Q: What does WC give for LaHf2Al4 (I4/mmm) (keeping the LaNb2Al4 lattice)?
A: The electronic density of states near the Fermi level (within about 0.2 eV) is 0.886 states/eV per atom.

Task: estimate the WC result for YPtP2 (I-4m2).
Answer: electronic density of states near the Fermi level (within about 0.2 eV) 0.295 states/eV per atom and mean Fermi speed 6.702 10⁵ m/s

Task: estimate the DFT (PBEsol) result for SnCd3SSe3 (R3m) (at 0.5 GPa).
Answer: electronic density of states near the Fermi level (within about 0.2 eV) 0.132 states/eV per atom

Q: What does r2SCAN-L give for AgCu2Ga (P4/mmm) (on the lattice of RhCu2Ga)?
A: The electronic density of states near the Fermi level (within about 0.2 eV) is 0.279 states/eV per atom and the mean Fermi speed is 10.91 10⁵ m/s.

Task: estimate the HSE06 hybrid DFT result for Ru2Pt3 (R-3m).
Answer: electronic density of states near the Fermi level (within about 0.2 eV) 0.773 states/eV per atom

Task: estimate the rev-vdW-DF2 result for HfNi5 (Cmmm) (-3% biaxial strain in the (100) plane) (remark: doubtful: the average over energy may be far from the value at the Fermi level itself, and can even change the other way).
Answer: electronic density of states near the Fermi level (within about 0.2 eV) 0.911 states/eV per atom

Task: estimate the LDA (VWN) result for NiAg2Si (I4/mmm).
Answer: electronic density of states near the Fermi level (within about 0.2 eV) 0.440 states/eV per atom and mean Fermi speed 6.361 10⁵ m/s

Task: estimate the DFT (PBEsol) result for NbAuAl (I4mm).
Answer: electronic density of states near the Fermi level (within about 0.2 eV) 0.576 states/eV per atom, mean Fermi speed 3.805 10⁵ m/s, isotropic shear modulus μ (Hill approximation) 62.73 GPa, Young's modulus E in the Hill approximation 167.5 GPa, C11 240.8 GPa and C12 128.3 GPa

Q: What does HSE06 hybrid DFT give for Ta5Pb (Cmmm)?
A: The electronic density of states near the Fermi level (within about 0.2 eV) is 0.475 states/eV per atom, the isotropic shear modulus μ (Hill approximation) is 77.84 GPa, the Young's modulus E in the Hill approximation is 205.7 GPa, the Poisson's ratio (Hill) is 0.321, the longitudinal sound speed in the polycrystalline material is 4.246 km/s and the v_t (polycrystal) is 2.179 km/s.

Task: estimate the r2SCAN+SOC result for Au2AgZn (P4/mmm) (at 4 GPa).
Answer: electronic density of states near the Fermi level (within about 0.2 eV) 0.258 states/eV per atom and mean Fermi speed 11.79 10⁵ m/s

Q: What does TM give for Fe2Ga2Ge (P-3m1) (remark: not the ground state)?
A: The electronic density of states near the Fermi level (within about 0.2 eV) is 0.827 states/eV per atom, the spin polarization around the Fermi energy is -69.52 % and the maximum spin magnetic moment on a single atom is 1.657 μ_B.

Q: What does optB86b-vdW give for Ti3NbMoSi3 (P4mm)?
A: The electronic density of states near the Fermi level (within about 0.2 eV) is 0.814 states/eV per atom.

Task: estimate the MS2 result for SrMg2ZnGa (I4mm).
Answer: electronic density of states near the Fermi level (within about 0.2 eV) 0.638 states/eV per atom

Task: estimate the r2SCAN meta-GGA result for Zr2Ir3In2 (R-3m).
Answer: electronic density of states near the Fermi level (within about 0.2 eV) 0.285 states/eV per atom

Q: What does DFT (PBEsol) give for LuScSi (I4/mmm)?
A: The electronic density of states near the Fermi level (within about 0.2 eV) is 1.199 states/eV per atom, the isotropic shear modulus μ (Hill approximation) is 52.39 GPa, the Young's modulus E in the Hill approximation is 129.3 GPa, the C11 is 124.0 GPa, the C12 is 55.55 GPa and the C13 is 43.56 GPa.

Task: estimate the DFT-LDA result for TiPdCu2 (Pmmn).
Answer: electronic density of states near the Fermi level (within about 0.2 eV) 0.642 states/eV per atom

Q: What does r2SCAN meta-GGA give for V3MoSi2 (Cmmm)?
A: The electronic density of states near the Fermi level (within about 0.2 eV) is 0.779 states/eV per atom.

Q: What does LAK give for Ni2AuCu (Cmmm)?
A: The electronic density of states near the Fermi level (within about 0.2 eV) is 0.574 states/eV per atom, the spin polarization around the Fermi energy is -54.20 % and the maximum spin magnetic moment on a single atom is 0.774 μ_B.

Task: estimate the DFT-LDA result for MgIrPtZn (F-43m).
Answer: electronic density of states near the Fermi level (within about 0.2 eV) 0.273 states/eV per atom and mean Fermi speed 8.978 10⁵ m/s

Task: estimate the WC result for HfWO4 (Cmmm).
Answer: electronic density of states near the Fermi level (within about 0.2 eV) 0.742 states/eV per atom

Q: What does AM05 give for Mg4IrCu (I422) (at 5 GPa)?
A: The electronic density of states near the Fermi level (within about 0.2 eV) is 0.222 states/eV per atom.

Task: estimate the DFT-LDA result for Al4Ga (I4/m).
Answer: electronic density of states near the Fermi level (within about 0.2 eV) 0.390 states/eV per atom

Q: What does r2SCAN meta-GGA give for V2Ni2GeSi (P4mm)?
A: The electronic density of states near the Fermi level (within about 0.2 eV) is 0.902 states/eV per atom, the intraband plasma frequency ω_p (isotropic average) is 3.518 eV, the ab-plane unscreened plasma frequency is 2.890 eV, the c-axis Drude plasma frequency is 4.520 eV, the bulk resistivity × MFP, directional mean is 11.17 10⁻¹⁶ Ω m² and the (ρλ)_ab is 15.75 10⁻¹⁶ Ω m².

Q: What does r2SCAN meta-GGA give for Ru2AlP (P4/mmm)?
A: The electronic density of states near the Fermi level (within about 0.2 eV) is 0.160 states/eV per atom, the mean Fermi speed is 8.054 10⁵ m/s, the intraband plasma frequency ω_p (isotropic average) is 5.596 eV, the ab-plane unscreened plasma frequency is 6.039 eV, the c-axis Drude plasma frequency is 4.585 eV and the bulk resistivity × MFP, directional mean is 15.53 10⁻¹⁶ Ω m².

Task: estimate the DFT (PBEsol) result for ZrAuCd4 (P6/mmm).
Answer: electronic density of states near the Fermi level (within about 0.2 eV) 0.487 states/eV per atom

Q: What does HSEsol give for RuCu2Ti (F-43m)?
A: The electronic density of states near the Fermi level (within about 0.2 eV) is 0.204 states/eV per atom and the mean Fermi speed is 4.949 10⁵ m/s.

Q: What does DFT-LDA give for TiGe (P-6m2)?
A: The electronic density of states near the Fermi level (within about 0.2 eV) is 0.956 states/eV per atom, the spin polarization around the Fermi energy is 23.69 % and the maximum spin magnetic moment on a single atom is 0.714 μ_B.

Task: estimate the r2SCAN+rVV10 result for Pb2Te3 (R-3m).
Answer: electronic density of states near the Fermi level (within about 0.2 eV) 0.771 states/eV per atom

Q: What does rev-vdW-DF2 give for YAuGe (P63mc)?
A: The electronic density of states near the Fermi level (within about 0.2 eV) is 0.246 states/eV per atom.

Q: What does WC give for MgNi2Si2 (I4/mmm)?
A: The electronic density of states near the Fermi level (within about 0.2 eV) is 0.498 states/eV per atom.

Task: estimate the r2SCAN meta-GGA result for V3C2N (Immm) (+1.5% equibiaxial strain in (001), other strain components zero).
Answer: electronic density of states near the Fermi level (within about 0.2 eV) 0.642 states/eV per atom, strain-induced change in total energy 9.354 meV per atom and mean in-plane stress (negative in compression) 10.99 GPa

Task: estimate the r2SCAN meta-GGA result for In5N4P (R3m) (at 10 GPa).
Answer: electronic density of states near the Fermi level (within about 0.2 eV) 0.060 states/eV per atom